| Compound | Case | Theory | Remark | Work function [eV] |
|---|---|---|---|---|
| HfTaSe4 | Bi substituting for Se (next to 2 Hf and 1 Ta) in a sheet, 12.5% Bi | DFT (LDA) | doubtful | 5.1 |